GeSi3C3Sn (space group P3m1) (-0.8% uniaxial strain along [11-20]) was studied in PBE+D3(BJ), where its cell volume per atom equals 14.0 A^3/atom.

Within LAK, the lanthanum titanium bismuth oxide La3TiBi2O9 (space group Cmmm) is found to have a mean density of states in a window of roughly ±0.4 eV centred on EF of 0.473 states/eV per atom.

Within PET-MAD-S 1.6 (machine-learned potential), In2GaSb2P (space group Cm) is found to have a formation energy per atom of -0.26 eV per atom.

Within DFT (PBEsol), Ba2CuO2Cl (space group R-3m) (-2% equibiaxial strain in (0001)) (remark: without LO-TO splitting) is found to have an ω_max(Γ) of 648 cm-1.